In$_{4}$PdSr [Cmcm, orthorhombic] was studied in the RPA on formation and cohesion (on PBEsol's orbitals), where its cohesive energy by the RPA equals 2.91 eV per atom.
Within the RPA on formation and cohesion (on PBE's orbitals), ZnZr$_{2}$ [I4/mmm, tetragonal] is found to have a cohesive energy by the RPA of 4.46 eV per atom and a formation energy by the RPA of -0.19 eV per atom.
Within the RPA on formation and cohesion (on PBEsol's orbitals), ordered Zr$_{0.5}$Ti$_{0.5}$B$_{2}$ [P6/mmm, hexagonal] is found to have a cohesive energy by the RPA of 6.44 eV per atom.
Si$_{3}$Zr$_{5}$ [I4/mcm, tetragonal] was studied in the RPA on formation and cohesion (on PBEsol's orbitals), where its cohesive energy by the RPA equals 6.19 eV per atom.
Within the RPA on formation and cohesion (on PBEsol's orbitals), CaSn [Cmcm, orthorhombic] is found to have a cohesive energy by the RPA of 2.97 eV per atom.
ordered RhIn$_{0.5}$Al$_{0.5}$ [P4/mmm, tetragonal] was studied in the RPA on formation and cohesion (on PBEsol's orbitals), where its cohesive energy by the RPA equals 4.87 eV per atom.
Li$_{4}$Sn [R$\bar{3}$m, rhombohedral] was studied in the RPA on formation and cohesion (on PBEsol's orbitals), where its cohesive energy by the RPA equals 2.17 eV per atom.
C11b CuZr$_{2}$ was studied in the RPA on formation and cohesion (on PBEsol's orbitals), where its cohesive energy by the RPA equals 5.21 eV per atom.